Simulation summary

intermetallic CuAl2 [#140], unsupported 2.83-nm-thick nanosheet with (110) faces, made, atomic layers: 27, termination: Al on Cu (both faces), unrelaxed first interlayer spacing: 0.77 Å, temperature: 300 K, current direction: [001] by PBEsol on rescaled r2SCAN geometries (remark: not checked against measurements) -> width-normalized ballistic conductance 37.4 G₀/nm, specific ballistic conductance Gb/A 1.02 ×10¹⁵ S/m², (G_bal/A)/(G_bal/A)_bulk 0.894, ratio of electrical conductivity to that of the bulk for a common constant relaxation time 0.796
Ir [Fm-3m], free-standing 1.36 nm thick (110) film, 10 atomic layers, 300 K, current along [1-10] by RPBE on rescaled r2SCAN geometries (remark: not checked against measurements) -> ballistic conductance per unit width for a Fermi level shift of -0.2 eV 25.7 G₀/nm, ballistic conductance per unit width for a Fermi level shift of -0.1 eV 26.6 G₀/nm, ballistic conductance per unit width for a Fermi level shift of +0.1 eV 26.5 G₀/nm, ballistic conductance per unit width for a Fermi level shift of +0.2 eV 28.5 G₀/nm
intermetallic PtAl [#198], unsupported 2.93-nm-thick nanosheet with (100) faces, made, 24 atomic layers, both surfaces Al/Pt-terminated and cut 0.92 Å above the next Al/Pt plane, T = 300 K, transport along the higher-conductivity in-plane <100> direction by RPBE on rescaled r2SCAN geometries (remark: not checked against measurements) -> ballistic conductance per unit width for a Fermi level shift of -0.2 eV 12.1 G₀/nm, ballistic conductance per unit width for a Fermi level shift of -0.1 eV 9.08 G₀/nm, ballistic conductance per unit width for a Fermi level shift of +0.1 eV 7.36 G₀/nm, ballistic conductance per unit width for a Fermi level shift of +0.2 eV 8.27 G₀/nm
TaN (tantalum nitride) [#187], unsupported 0.72-nm-thick nanosheet with (0001) faces, made, 5 atomic planes, Ta termination on each side, ordered N adsorption on the top surface at 6.7 atoms nm⁻², [1-100] transport at 300 K by RPBE on rescaled r2SCAN geometries (remark: not checked against measurements) -> ballistic conductance per unit width for a Fermi level shift of -0.2 eV 7.44 G₀/nm, ballistic conductance per unit width for a Fermi level shift of -0.1 eV 7.18 G₀/nm, ballistic conductance per unit width for a Fermi level shift of +0.1 eV 6.02 G₀/nm, ballistic conductance per unit width for a Fermi level shift of +0.2 eV 5.75 G₀/nm